Computed values

- the aqueous cleavage of the Si-O bond of Si(OH)3-OH by F⁻, no further explicit waters, etchant at 1 mol/L, associative path: r2SCAN-D4/SMD//B3LYP-D4 (remark: this method missed its lab check; the change with temperature is unreliable; with so few waters the barrier may be far off) log10 of the Eyring rate per bond in s⁻¹ (80 °C, 1 mol/L of etchant) 4.3
- the aqueous equilibrium [Zn(CH2N5)(H2O)5]⁺ ⇌ [Zn(CH2N5)(OH)(H2O)3] + H2O + H⁺, ligand, in any protonation state: 5-aminotetrazolate: LC-ωPBE-D3(BJ)/SMD//B3LYP-D4 with no outer waters and a literature proton hydration energy (remark: the same calculation in ωB97M-V/SMD missed its lab check; the method's mean absolute error on like measurements is 4.1 log units) pKa at 25 °C 8.8
- (2×1)-reconstructed germanium (100) surface with one chlorine atom bonded to each dimer atom, one impact of a neutral 50 eV Ar atom, incident along the surface normal, impact point 0.1 Å from the centre of the widest gap among the topmost atoms, path 0.09 Å from Ge at 2.6 Å below the top and 1.91 Å from Ge at 4.0 Å below the top, substrate at 0 K, depths relative to the highest host atom, positive downward: r2SCAN molecular dynamics (remark: one trajectory, not a mean) kinetic energy of the slab (at 0.8 fs) 0.00 eV, kinetic energy of the slab (at 5 fs) 0.00 eV, kinetic energy of the slab (at 9.2 fs) 0.00 eV, kinetic energy of the slab (at 13.4 fs) 0.01 eV, kinetic energy of the slab (at 17.6 fs) 0.04 eV, kinetic energy of the slab (at 21.9 fs) 0.07 eV
- Si3Ge (P-4m2) with Sb on 1.56% of the Ge sites (1.9×10²⁰ cm⁻³), ordered alloy, periodic array of neutral dopants, at the undoped r2SCAN lattice, no spin-orbit coupling: TASK on r2SCAN geometries (remark: not checked against measurements) calculated band gap of the undoped host 0.757 eV